## (001) RhSb surface [Pnma], thickness t = 15.8 Å
DFT-LDA results
remark: doubtful: it includes the strain energy of another functional's geometry
specific surface energy: 1.27 J m-2

## (100) PtZn3 surface [Pmmn], thickness t = 8.7 Å
optB86b-vdW results
remark: doubtful: it includes the strain energy of another functional's geometry
specific surface energy: 1.17 J m-2

## In3Al2N2P3 [Imm2], (100) surface, 7.5 Å film
vdW-DF2 results
remark: doubtful: it includes the strain energy of another functional's geometry
specific surface energy: 0.74 J m-2

## (11-20) Y4PdCu2Zn surface [R-3m], thickness t = 9.8 Å
HSE06 hybrid DFT results
remark: doubtful: it includes the strain energy of another functional's geometry
specific surface energy: 1.12 J m-2

## (100) CaPtH4 surface [Immm], thickness t = 11.6 Å
HISS results
remark: doubtful: it includes the strain energy of another functional's geometry
specific surface energy: 0.55 J m-2

## (110) ZnV2O6 surface [Amm2], thickness t = 5.6 Å
MACE-MPA-0 (machine-learned potential) results
specific surface energy: 0.41 J m-2

## Ca3CrN3 [Cmcm], (001) surface, 12.5 Å film
DFT-LDA results
remark: doubtful: it includes the strain energy of another functional's geometry
specific surface energy: 1.12 J m-2

## (11-20) MgCu2Se2 surface [R-3m], thickness t = 3.9 Å
DFT (PBEsol) results
specific surface energy: 0.40 J m-2

## Cs2NbBr2I4 [C2/m], (001) surface, 13.1 Å film
TM results
remark: doubtful: it includes the strain energy of another functional's geometry
specific surface energy: 0.07 J m-2

## ScHfIr2 [I4/mmm], (100) surface, 8.8 Å film
r2SCAN meta-GGA results
specific surface energy: 1.94 J m-2

## Ni5Al [P-62m], (10-10) surface, 14.9 Å film
HSE06 hybrid DFT results
remark: doubtful: it includes the strain energy of another functional's geometry
specific surface energy: 1.65 J m-2

## HfTa2NbN4 [P3m1], (11-20) surface, 7.5 Å film
DFT-LDA results
remark: doubtful: it includes the strain energy of another functional's geometry
specific surface energy: 3.21 J m-2

## (11-20) Ti2Ir3Sn2 surface [R3m], thickness t = 8.8 Å
BEEF-vdW results
remark: doubtful: it includes the strain energy of another functional's geometry
specific surface energy: 1.32 J m-2

## BaGa [I4/mmm], (100) surface, 3.7 Å film
rVV10+SOC results
remark: doubtful: it includes the strain energy of another functional's geometry
specific surface energy: 0.74 J m-2

## (001) Rh2Ni3 surface [Immm], thickness t = 6.4 Å
r2SCAN meta-GGA results
specific surface energy: 2.27 J m-2

## (11-20) V3Cr2Al2 surface [R-3m], thickness t = 10.5 Å
DFT (PBEsol) results
specific surface energy: 2.55 J m-2

## Pt3Pd2Zn4 [P-3m1], (10-11) surface, 10.1 Å film
r²SCAN+rVV10+SOC results
remark: doubtful: it includes the strain energy of another functional's geometry
specific surface energy: 1.88 J m-2

## (001) SrPt4Ga2 surface [P42/mnm], thickness t = 8.0 Å
r²SCAN+SOC results
remark: doubtful: it includes the strain energy of another functional's geometry
specific surface energy: 1.49 J m-2

## (110) VWFe2 surface [P4/mmm], thickness t = 5.8 Å
DFT (PBEsol) results
specific surface energy: 3.31 J m-2

## (11-20) Nb2CSb surface [R-3m], thickness t = 9.8 Å
MS-PBEl results
remark: doubtful: it includes the strain energy of another functional's geometry
specific surface energy: 1.95 J m-2

## Ba2OsH6 [Fm-3m], (111) surface, 4.6 Å film
r2SCAN meta-GGA results
specific surface energy: 0.44 J m-2

## (100) ScSeS surface [P-1], thickness t = 11.2 Å
SevenNet-l3i5 (machine-learned potential) results
specific surface energy: 0.57 J m-2

## (110) Li2ZnGeO4 surface [Pmn21], thickness t = 8.2 Å
vdW-DF2 results
remark: doubtful: it includes the strain energy of another functional's geometry
specific surface energy: 0.83 J m-2

## (100) La5Ir2Zn5 surface [C2/m], thickness t = 11.5 Å
DFT (PBEsol) results
specific surface energy: 1.03 J m-2

## (10-11) La4Zn2In surface [R-3m], thickness t = 8.9 Å
HSE03 results
remark: doubtful: it includes the strain energy of another functional's geometry
specific surface energy: 0.82 J m-2

## (001) WIrCo2 surface [Cmcm], thickness t = 8.3 Å
HSE06 hybrid DFT results
remark: doubtful: it includes the strain energy of another functional's geometry
specific surface energy: 2.50 J m-2

## (110) Hf3RuPd2 surface [P4/mmm], thickness t = 6.8 Å
DFT (PBEsol) results
specific surface energy: 1.81 J m-2

## (010) double perovskite La2ZnTiO6 surface, thickness t = 11.2 Å
BEEF-vdW results
remark: doubtful: it includes the strain energy of another functional's geometry
specific surface energy: 0.97 J m-2

## (110) Ir8Pd surface [I4/mmm], thickness t = 11.5 Å
PET-MAD-S 1.6 (machine-learned potential) results
specific surface energy: 3.16 J m-2

## (110) Ta3VW4 surface [P4/mmm], thickness t = 4.5 Å
PET-OMAD-S (machine-learned potential) results
specific surface energy: 3.01 J m-2

## (100) Hg3STe2 surface [Cmc21], thickness t = 13.4 Å
r2SCAN meta-GGA results
specific surface energy: 0.12 J m-2

## (11-20) BaTlAs surface [P3m1], thickness t = 11.5 Å
HSE06 hybrid DFT results
remark: doubtful: it includes the strain energy of another functional's geometry
specific surface energy: 0.42 J m-2